Simulation summary

Task: estimate the r2SCAN result for Sn replacing Si (site 1 of 3) in Mg<sub>9</sub>Si<sub>5</sub> (space group P6<sub>3</sub>/m, hexagonal) (1 in 10) (remark: doubtful: the average over energy may be far from the value at the Fermi level itself, and can even change the other way).
Answer: density of states within about 0.4 eV of the Fermi level 0.082 states/eV per atom

Task: estimate the r2SCAN result for a neutral Co vacancy (next to 8 Co, 2 Fe and 2 Mn) in MnFe2Co8Ni (space group Cmm2) (36-atom cell).
Answer: density of states within about 0.4 eV of the Fermi level 0.809 states/eV per atom, spin polarisation near the Fermi level -64.95 %, net spin moment of the cell 71.98 μB and largest spin moment on one atom 3.613 μB

Task: estimate the PET-MAD-S 1.6 (machine-learned potential) result for YSc2In2N5 (space group R3m).
Answer: elastic constant C44 106.0 GPa and Poisson's ratio (Hill average) 0.229

Task: estimate the PBEsol result for a slab cut parallel to the (111) plane of Tl<sub>3</sub>Yb (about 8 Å thick, with In for the outermost Tl) (remark: doubtful).
Answer: density of states within about 0.2 eV of the Fermi level 0.680 states/eV per atom

Q: What does HSE06 give for HfCa<sub>6</sub>Se<sub>2</sub>S<sub>6</sub> (space group Fm-3m, cubic)?
A: The volume is 25 Å³ per atom.

Task: estimate the PBEsol result for neutral antisite Ge on the Ga sublattice (site 1 of 3) in Ga<sub>4</sub>ZnSr<sub>2</sub>Ge<sub>3</sub> (space group P-4m2, tetragonal) (40-atom cell).
Answer: density of states within about 0.4 eV of the Fermi level 0.295 states/eV per atom

Q: What does PBEsol give for the (010) surface of MgRhSi2 (space group Cmcm) (17.9 Å film)?
A: The surface energy is 1.3 J/m².

Task: estimate the BEEF-vdW result for a neutral vacancy on the In sublattice (next to 12 Cu and 4 In) in In<sub>3</sub>Cu<sub>8</sub>Ag (space group P3m1, trigonal) (36-atom cell, from the pure elements) (remark: doubtful: it includes the strain energy of another functional's geometry).
Answer: defect formation energy 0.5 eV

Q: What does HSE06 give for the (100) surface of WPtCu (space group P4/nmm) (6.9 Å film) (remark: doubtful: it includes the strain energy of another functional's geometry)?
A: The surface energy is 2.6 J/m².

Q: What does r2SCAN give for the (001) surface of BaTeS3 (space group Pnma) (5.5 Å film)?
A: The ionization potential is 5.0 eV.

Q: What does r2SCAN give for Cu<sub>3</sub>Ti<sub>2</sub>Si (space group P6<sub>3</sub>/mmc, hexagonal)?
A: The transverse speed of sound in a polycrystal is 3.793 km/s and the elastic Debye temperature is 529.9 K.

Task: estimate the HSEsol result for a (100)-oriented surface of PdRb<sub>2</sub>P<sub>2</sub> (space group Cmcm, orthorhombic) (13.0 Å film).
Answer: calculated band gap 1.0 eV

Q: What does PBEsol+D3 give for K3Au3As2 (space group R-3m)?
A: The volume is 25 Å³ per atom.

Q: What does PBEsol give for W substituting for Ti (next to 8 Ti and 4 Zn) in Ti4AuZn (space group P4/mmm) (1 in 16)?
A: The density of states within about 0.4 eV of the Fermi level is 0.844 states/eV per atom.

Q: What does r²SCAN+rVV10 give for Ni2B (space group I4/mcm)?
A: The density of states within about 0.4 eV of the Fermi level is 0.614 states/eV per atom.

Task: estimate the HISS result for the (100) surface of CdHg2Zn2Se5 (space group Imm2) (6.2 Å film).
Answer: ionization potential 6.0 eV

Task: estimate the r2SCAN result for Ni8Sb (space group I4/mmm).
Answer: lattice constant a 7.553 Å and lattice constant c 3.605 Å

Q: What does WC give for a (100)-oriented surface of Cu<sub>2</sub>AgNi (space group I4/mmm, tetragonal) (3.7 Å film)?
A: The calculated band gap is 0.0 eV.

Q: What does HSE06 give for a (100)-oriented surface of Bi<sub>2</sub>Se<sub>2</sub>Te (space group Immm, orthorhombic) (12.7 Å film)?
A: The ionization potential is 5.6 eV.

Q: What does HISS give for the (010) surface of Nb8Fe (space group Fmmm) (4.8 Å film)?
A: The work function is 3.8 eV.

Task: estimate the HSE06 result for a neutral vacancy on the Nb sublattice in Nb<sub>2</sub>SrKO<sub>6</sub>F (space group Immm, orthorhombic) (44-atom cell, from the pure elements) (remark: doubtful: it includes the strain energy of another functional's geometry).
Answer: defect formation energy 13.4 eV

Q: What does DSH give for a neutral vacancy on the Ac sublattice in FeAcNaH<sub>6</sub> (space group P3m1, trigonal) (54-atom cell)?
A: The calculated widest gap near the Fermi level is 4.449 eV, the calculated gap between filled and empty levels is 4.449 eV, the net spin moment of the cell is 3 μB and the largest spin moment on one atom is 1.043 μB.

Task: estimate the r2SCAN result for a (110)-oriented surface of Ru<sub>5</sub>Ti<sub>4</sub>Ge (space group P4/mmm, tetragonal) (8.6 Å film) (remark: doubtful).
Answer: density of states within about 0.2 eV of the Fermi level 0.533 states/eV per atom

Task: estimate the BEEF-vdW result for Ni replacing Al (13-fold site) in Al<sub>6</sub>Ru<sub>5</sub> (space group C2/m, monoclinic) (1 in 18).
Answer: substitution energy 1.8 eV